m-HfO2, substitutional indium on the hafnium site (In_{Hf})
functional: DD-RSH-CAM
remark: this charge state isn't settled
closest indium–oxygen distance, charge state +3: 2.00 Å
magnitude of the In displacement from its lattice site for defect charge +3: 0.73 Å